BeHg4Se5 in I-4
functional: PET-OMat-S+D3(BJ) (machine-learned potential)
remark: without LO-TO splitting
highest phonon wavenumber at q = 0 (without LO–TO splitting): 459 cm⁻¹